DFT results

According to r2SCAN+rVV10, the band of the C-C stretch of CH3 bonded to C (the lower in wavenumber of 2 such; one mode per cell) at the reacting site after the step O-HfCl3* + iPrOH → O-HfCl2(OiPr)* + HCl (earlier: HfCl4 binds at O-H and loses Cl as HCl) on α-cristobalite SiO<sub>2</sub>(101) with a single-silanol density of 4.9 nm⁻² (cell area 1.6 nm²) (remark: such values missed their lab check in r2SCAN+rVV10; the product may have lower forms) has a harmonic vibrational frequency of 868 1/cm and a harmonic frequency with H replaced by D of 733 1/cm. At the r2SCAN+rVV10 level, the band of the O-H stretch of OH bonded to Hf and Mo (one mode per cell) at the reacting site after the step O-MoF5* + H2O → O-MoF4(OH)* + HF (earlier: MoF6 binds at O-H and loses F as HF) on hydroxylated monoclinic HfO<sub>2</sub>(-111) with terminal and bridging OH densities of 2.3 and 2.3 nm⁻² respectively (cell area 1.3 nm²) (remark: such values missed their lab check in r2SCAN+rVV10; other bonds also changed, which the equation doesn't show; the product may have lower forms) shows a harmonic vibrational frequency of 3766 1/cm, a Morse-corrected vibrational frequency of 3578 1/cm and a harmonic frequency with H replaced by D of 2741 1/cm. At the rev-vdW-DF2 level, the band of the symmetric Si-H stretch of SiH3 bonded to Ge (one mode per cell) at the reacting site after the step SiH3CH3(g) → SiH3* + CH3* (at the two atoms of one dimer (bare Si and bare Ge)) on Si(001)-(2×1):H surface (termination intact outside the sites involved) (cell area 2.4 nm²) (remark: the product may have lower forms) shows a harmonic vibrational frequency of 2126 1/cm. According to rev-vdW-DF2, the band of the W-F stretch of F bonded to Ru and W (2 modes per cell) at the reacting site after the step WF4* → WF3* + F* (earlier: WF6 dissociates at its bond to F, then the fragment gives F to the face) on bare Ru(0001) (1.0 nm² cell) (remark: such values missed their lab check in r2SCAN+rVV10; the product may have lower forms) has a mean harmonic wavenumber weighted by IR intensity of 494 1/cm. According to RPBE at r2SCAN's lattice, a nearest-neighbor Y<sub>Zr</sub>–C<sub>O</sub> pair in baddeleyite (zirconium oxide) (charge +2, at a 3-fold site of O, C1 symmetry, local vibrational mode: the highest of 2, mainly a stretch of O-C) (remark: its lab check passed, but had no case like this) has a harmonic frequency of 1050 1/cm. At the r2SCAN+rVV10 level, the band of the Hf-O stretch of O bonded to Hf and three La (mixed with the La-O stretch of O bonded to Hf and three La; Hf-O stretch of O bonded to Hf and two La; one mode per cell) at the reacting site after the step HfCl4 → HfCl3* + Cl* on hexagonal-phase La<sub>2</sub>O<sub>3</sub>(0001), bare (cell area 1.2 nm²) (remark: such values missed their lab check in r2SCAN+rVV10; other bonds also changed, which the equation doesn't show; the product may have lower forms) shows a harmonic vibrational frequency of 578 1/cm. According to rev-vdW-DF2, the band of the wag of CH2 bonded to C and N (mixed with the umbrella of CH3 bonded to C; one mode per cell) at the reacting site after the step Ge-H* + Hf(NEtMe)4 → Ge-NEtMe* + HfH(NEtMe)3 on Ge(100)-(2×1), with one H on each dimer atom (1.3 nm² cell) (remark: the product may have lower forms) has a harmonic vibrational frequency of 1333 1/cm. According to PBEsol at r2SCAN's lattice, a nearest-neighbor N<sub>i</sub>–Al<sub>Ga</sub> pair in hexagonal gallium(III) nitride (charge +3, C3v symmetry, local vibrational mode: the 2nd highest of 6, 2-fold degenerate) (remark: may lie within the host's longitudinal optical band) has an ω<sub>harm</sub> (72-site cell, 1 k-point) of 756 1/cm. According to r2SCAN+rVV10, the band of the antisymmetric Mo-N stretch of NH bonded to three Mo (the higher in wavenumber of 2 such; one mode per cell) at the reacting site after the step NH2* → NH* + H* (earlier: NH2 is adsorbed alone) on bare (110)-oriented Mo (cell area 1.1 nm²) (remark: such values missed their lab check in r2SCAN+rVV10; the product may have lower forms) has a harmonic vibrational frequency of 429 1/cm and a harmonic frequency with H replaced by D of 405 1/cm. According to r2SCAN+rVV10, the band of the symmetric C-H stretch of CH2 bonded to two Ir (one mode per cell) at the reacting site after the step Me* → CH2* + H* (earlier: Me is adsorbed alone) on bare (111)-oriented Ir (cell area 1.0 nm²) (remark: such values missed their lab check in r2SCAN+rVV10; other bonds also changed, which the equation doesn't show; the product may have lower forms) has a harmonic vibrational frequency of 2977 1/cm, a Morse-corrected vibrational frequency of 2839 1/cm and a harmonic frequency with H replaced by D of 2155 1/cm. At the r2SCAN level, Be on Ga's site next to Si on In's site in CuAu-I ordered InGaAs2 in P-4m2 (In and Ga in alternate (001) planes (the real alloy is mostly random), charge 0, C1 symmetry, local vibrational mode: the 3rd highest of 6, shared by the defect's Be and Si) shows a harmonic frequency of 372 1/cm, an ω<sub>harm</sub> (64-site cell, 1 k-point) of 365 1/cm and a harmonic LVM frequency ω with ³⁰Si instead of ²⁸Si as the defect Si atom of 370 1/cm. According to rev-vdW-DF2, the band of the bend of OH bonded to two Zn (the higher in wavenumber of 2 such; one mode per cell) at the reacting site after the step O-H* + SiH3(NiPr2) → O-SiH3* + HNiPr2 on amorphous InGaZnO<sub>4</sub> slab bearing 6.9 OH per square nanometer of surface (cell area 1.2 nm²) (remark: such values missed their lab check in r2SCAN+rVV10; one small patch, and a learned potential made the glass; the product may have lower forms) has a harmonic vibrational frequency of 876 1/cm. According to PBEsol, the band of the bend of NH bonded to two Si (the lower in wavenumber of 2 such; one mode per cell) at the reacting site after the step N-H* + SiHCl3 → N-SiHCl2* + HCl on β-Si<sub>3</sub>N<sub>4</sub>(0001) with NH<sub>2</sub> and NH coverages of 6.0 and 6.0 nm⁻² (cell area 1.5 nm²) (remark: such values missed their lab check in r2SCAN+rVV10; the product may have lower forms) has a harmonic vibrational frequency of 957 1/cm. At the r2SCAN level, a nearest-neighbor O<sub>C</sub>–C<sub>Si</sub> pair in 4H-carborundum in No. 186 (4H polytype, charge +1, Cs symmetry, local vibrational mode: the highest of 3, mostly of atoms other than the defect's C and O, in a phonon gap) (remark: its lab check passed, but had no case like this) shows a harmonic frequency of 716 1/cm, a harmonic vibrational wavenumber after ¹²C → ¹³C isotopic substitution of the defect's C of 715 1/cm and a harmonic LVM frequency ω with ¹³C instead of ¹²C at one neighbour 1.58 Å from the defect C atom of 707 1/cm.